r2SCAN+SOC predicts that Rb3Sr2CaCl9 (P-3m1, #164) has a valence split off energy of 0.062 eV, a valence spin splitting of 0.00 meV, a valence spin splitting coefficient α of 0.00 eV Å, a conduction spin splitting of 0.00 meV and a conduction spin splitting coefficient α of 0.00 eV Å.
r2SCAN meta-GGA predicts that orthorhombic distrontium silicide (Pnma, #62) has a hole mass (along b) of 0.34 m_e, a hole mass (along a) of 0.77 m_e and a hole mass (along c) of 2.4 m_e.
r2SCAN meta-GGA gives the 193Ir Mössbauer parameters of Y2NbIr4Si3 (P-4m2, #115) a mean isomer shift against Ir metal of 0.83 mm/s.
r2SCAN+rVV10 predicts that TlAgTeCl6 (P312, #149) has a nearest neighbours (Te–Cl) of 2.56 Å, a nearest neighbours (Ag–Cl) of 2.73 Å and a nearest neighbours (Tl–Cl) of 3.13 Å.
r2SCAN meta-GGA gives La2Fe (C2/m, #12) a plasma frequency of 2.54 eV, a rms Fermi velocity of 2.77 ×10⁵ m/s, a resistivity times mean free path of 23.0 ×10⁻¹⁶ Ω m², a lowest plasma frequency of 1.97 eV, a highest plasma frequency of 3.00 eV and a resistivity times mean free path along best axis of 16.9 ×10⁻¹⁶ Ω m².
r2SCAN meta-GGA predicts that Zr2IrZn6 (P-3m1) has an electrons per atom (filled shells, Zr 4d) of 3.5, a band centre from the Fermi level (filled shells, Zr 4d) of -1.93 eV, an electrons per atom (filled shells, Ir 5d) of 8.3, a band centre from the Fermi level (filled shells, Ir 5d) of -2.87 eV, an electrons per atom (filled shells, Zn 3d) of 9.9 and a band centre from the Fermi level (filled shells, Zn 3d) of -7.56 eV.
r2SCAN+rVV10 predicts that Ag2AuSnSe4 (I-42m, #121) has a states at the Fermi level per eV per atom of its element (Ag 4d) of 0.34, a states at the Fermi level per eV per atom of its element (Au 5d) of 0.62, a states at the Fermi level per eV per atom of its element (Sn 5s) of 0.015, a states at the Fermi level per eV per atom of its element (Sn 5p) of 0.052 and a states at the Fermi level per eV per atom of its element (Se 4p) of 0.79.
HSE06 hybrid DFT gives LaCe2GeN5 (I4/mcm, #140) a computed band gap of 1.83 eV.
r2SCAN meta-GGA gives BaAu2ZnIn (I-4m2, #119) a states at Fermi level with spin-orbit coupling of 0.50 per eV per atom.
r2SCAN meta-GGA predicts that Mg2Pd9As (P4/mmm, #123) has a quadrupole coupling size (As) of 8.28 MHz and a highest NQR line (As) of 4.14 MHz.
r2SCAN+U+rVV10 gives AgCoCl4 (P2/c, #13) an electron mass within layers of 2.4 m_e, an electron density of states mass of 2.9 m_e, an effective density of conduction states at 300 K of 1.3e+20 per cm³, a distance to the next conduction band of its spin of 0.12 eV, a hole mass of 2.1 m_e and a hole mass within layers of 1.6 m_e.
r2SCAN meta-GGA gives MoZnAl2 (I4/mmm) a mean Bader charge (Mo) of -1.47 e, a mean Bader charge (Zn) of -0.35 e and a mean Bader charge (Al) of 0.91 e.
r2SCAN meta-GGA gives Ca3Ni2Sn7 (Cmmm, #65) a states at the Fermi level of 0.47 per eV per atom.
r2SCAN shifted to the HSE06 gap predicts that HfZr2N4 (Cmcm) has a refractive index at long wavelengths of 3.16, an electronic permittivity of 9.96, a refractive index at 589 nm of 3.33, a birefringence at long wavelengths of 0.398, a birefringence at 589 nm of 0.523 and an onset of direct absorption at 1 per μm of 1.52 eV.
r2SCAN meta-GGA gives Zr3Co2PtAl3 (P-62m, #189) an absorption of a small sphere in water (400 to 700 nm) of 12 μm²/μm³ and an absorption of a small sphere in water (700 to 1350 nm) of 2.8 μm²/μm³.
r2SCAN meta-GGA gives cesium hexafluorovanadate(V) (CsVF6) (R-3m, #166) a nearest neighbours (V–F) of 1.78 Å and a nearest neighbours (Cs–F) of 3.22 Å.
r2SCAN meta-GGA gives ScZrZn4 (F-43m, #216) a formation energy of -0.35 eV/atom.
r2SCAN meta-GGA predicts that ZnInAlTe3Se (P1, #1) has a r2SCAN gap without the coupling of 1.64 eV.
r2SCAN+U gives Pb2CoTeO6 (P-1, #2) an electrons per atom (filled shells, Pb 6s) of 1.9, a band centre from the valence band top (filled shells, Pb 6s) of -5.55 eV, an electrons per atom (filled shells, Pb 6p) of 0.9, a band centre from the valence band top (filled shells, Pb 6p) of -3.36 eV, an electrons per atom (filled shells, Co 3d) of 7.1 and a band centre from the valence band top (filled shells, Co 3d) of -2.71 eV.
r2SCAN meta-GGA gives SrCuAu4Sn2 (R-3m, #166) a field gradient Vzz (Sr) of -0.22 ×10²¹ V/m², a field gradient's asymmetry (Sr) of 0.00, a quadrupole coupling size (Sr) of 1.60 MHz, a highest NQR line (Sr) of 0.267 MHz, a field gradient Vzz (Cu) of 1.39 ×10²¹ V/m² and a field gradient's asymmetry (Cu) of 0.00.
r2SCAN meta-GGA predicts that FrAsBrF3 (C2/m, #12) has a formation energy of -2.21 eV/atom.
r2SCAN+rVV10 gives Ca2La4Sb3O2 (I4/mmm) an interband ε2 (3 eV) of 11 and an interband ε2 (5 eV) of 6.6.
r2SCAN meta-GGA predicts that U6Co (I4/mcm, #140) has a plasma frequency of 2.45 eV, a rms Fermi velocity of 1.65 ×10⁵ m/s, a resistivity times mean free path of 15.2 ×10⁻¹⁶ Ω m², a lowest plasma frequency of 2.14 eV, a highest plasma frequency of 2.96 eV and a resistivity times mean free path along best axis of 11.5 ×10⁻¹⁶ Ω m².
r2SCAN+U gives AgCoF4 (C2/m, #12) a mean spins with what they induce (Co) of 4 μB.
r2SCAN+rVV10 gives RuOBrCl (Imm2, #44) a volume of 19.4 Å³/atom.
r2SCAN meta-GGA predicts that BaSrAuGe2Si (Fmmm) has a unscreened plasma energy of free electrons of 1.68 eV, a least unscreened plasma energy over polarisations of 1.30 eV, a lowest plasmon of 12.06 eV, a sunlight absorbed by an opaque piece of 57 %, a daylight through a 10 nm film of 29 % and a width of hyperbolic range of 0.00 eV.
r2SCAN meta-GGA gives Ti3Ni12Ga (P-6m2, #187) a resistivity times mean free path along worst axis of 33.0 ×10⁻¹⁶ Ω m² and a spin polarisation of current of -1 %.
r2SCAN meta-GGA predicts that pyrochlore Y2Rh2O7 has a states at the Fermi level per eV per atom of its element (Y 4d) of 0.038, a states at the Fermi level per eV per atom of its element (Rh 4d) of 0.86 and a states at the Fermi level per eV per atom of its element (O 2p) of 0.14.
r2SCAN meta-GGA predicts that Rh2ZnSi (P4/mmm, #123) has a reflectance (450 nm) of 46 %, a reflectance (550 nm) of 47 %, a reflectance (633 nm) of 51 % and a reflectance (650 nm) of 52 %.
r2SCAN+rVV10 predicts that Ba2PtAuN (P4/mmm, #123) has a width of hyperbolic range of 0.41 eV and a mean interband ε2 from 800 to 2500 nm of 17.
r2SCAN meta-GGA predicts that Y5AlSi2 (I4/mcm, #140) has a field gradient Vzz (Al) of 0.16 ×10²¹ V/m², a field gradient's asymmetry (Al) of 0.00, a quadrupole coupling size (Al) of 0.555 MHz, a highest NQR line (Al) of 0.166 MHz, a field gradient Vzz (Si) of 2.86 ×10²¹ V/m² and a field gradient's asymmetry (Si) of 0.32.
r2SCAN meta-GGA gives AgSc2S4 (Fd-3m, #227) a colour CIELAB (L*) of 44, a colour CIELAB (a*) of 4, a colour CIELAB (b*) of -15 and a colour CIELAB (C*) of 16.